{"compound": "rhombohedral GeTe", "system": "3 GPa", "method": "PBEsol0", "computed Eg^dir [eV]": 1.101}
{"compound": "barium iron tantalum oxide Ba2FeTaO6", "space_group": "P4/mmm", "system": "12 GPa", "method": "HSE06", "maximum site-projected spin moment [Bohr magnetons]": 4.216}